Computed values

Formula	Space group	System	Theory	Remark	Result
TiPd₇	Fm-3m	under 3 GPa pressure	DFT-PBEsol	-	electronic DOS in a window of about ±0.2 eV centered on the Fermi energy 1.079 states/eV per atom; arithmetic mean of the Voigt and Reuss shear moduli 78.17 GPa; E_VRH 209.8 GPa; C11 279.8 GPa; C12 192.2 GPa; C44 115.2 GPa
CoPd2PtTe6	R-3	-	PBEsol+DMFT	-	maximum PM-phase persistent d-shell moment 0.196 μB; maximum equal-time d-shell moment 1.370 μB; quasiparticle mass renormalization 1.121
ZrSeTe	P3m1	-	HSE06+D3(BJ)	doubtful: it includes the strain energy of another functional's geometry	energy relative to the P1 phase -6.97 meV per atom
Hf₄NbFe₅	P4/mmm	alternating spin-up and spin-down (110) planes	DFT-PBEsol	-	ρ_calc 12.38 g cm⁻³; mean distance to the closest neighbouring atom 2.652 angstrom